Simulation summary

1. CdTi$_2$Mo (P4/mmm): DFT-PBEsol C$_{13}$ 95.12 GPa, C$_{33}$ 153.5 GPa, C$_{44}$ 30.62 GPa, polycrystalline Poisson's ratio ν (Hill average) 0.355, longitudinal sound velocity v$_l$ (polycrystalline) 4.974 km s⁻¹, transverse acoustic velocity v$_T$ in polycrystalline form 2.356 km s⁻¹
2. Na$_4$SO$_5$ (I4): DFT-r2SCAN average volume per atom 11.6 Å³/atom
3. WN$_2$ (R$\bar{3}$m): optB86b-vdW average volume per atom 9.8 Å³/atom
4. Pb3Sn2MgS6 (C2/m): PBEsol0 calculated minimum direct band gap 0.941 eV